Compound; Symmetry; System; Method; Remark; Result; expt.
CsH; Pm-3m; +3% biaxial strain in the (111) plane, other dimensions held; GGA-PBEsol; -; ε(0) 17.2; -
HfLiRbF6; P312; -; WC; doubtful: it includes the strain energy of another functional's geometry; formation energy from the elements -3.45 eV per atom; -
A15 IrV3; Pm-3n; (110) in-plane biaxial strain of +1.2%; MACE-MPA-0 (machine-learned potential); -; "strain energy per atom 4.334 meV atom⁻¹; average in-plane stress (σxx + σyy)/2 (tensile > 0) 4.208 GPa"; -
IrCoTa; Pmm2; -; mTASK; -; electronic DOS in a window of about ±0.4 eV centered on the Fermi energy 0.508 states/eV per atom; -
SnSi8C; R3m; at 9 GPa; r²SCAN; -; volume change -8.117 %; -
CsKTeSe; P3m1; +2.4% uniaxial strain along [11-20]; PBEsol0; -; calculated direct gap Eg,dir 2.376 eV; -
CoPbF4; C2/m; -; r²SCAN; doubtful: two programs disagree under PBEsol; direction-averaged hole mass mh (harmonic mean) 4.260 mₑ; -
TiZr3O8; P-43m; (001) in-plane biaxial strain of -2.4%; HSE06+BSE; -; "binding energy of the lowest zero-momentum exciton 0.617 eV; energy of the first bright exciton 4.739 eV; n(589 nm) with excitonic effects 2.356"; -
ZnPbMg2Te4; Pm; +1% strain applied along the [100] axis; r²SCAN; -; calculated direct gap Eg,dir 1.794 eV; -
NbScSr2O6; C2/m; -; HSE; -; calculated direct gap Eg,dir 4.614 eV; -
VNi5; Cmmm; -3% uniaxial strain along [001]; GGA-PBEsol; -; atomic volume 10.5 Å³/atom; -
Al2Ga5N7; Imm2; Imm2 configuration, 43% heteroatomic pairs; PET-OMAD-S (machine-learned potential); -; atomic volume 11.1 Å³/atom; -
InWO4; P-3m1; (10-10) in-plane biaxial strain of -1%; r²SCANh; -; calculated bandgap 4.97 eV; -
C26H8Br2F14N2O4; P-1; -; HSE06+D3(BJ); -; CBM effective mass 3.30 mₑ; -
AlN; F-43m; at 9 GPa; evGW0@r²SCAN; -; calculated bandgap 5.33 eV; AlN (zinc blende, F-43m) at ambient pressure: band gap = 5.34 eV (indirect)
GaAg2Au2; P4/mbm; -; r²SCAN; doubtful: two programs disagree under PBEsol; refractive index n (λ = 193 nm) 1.148; -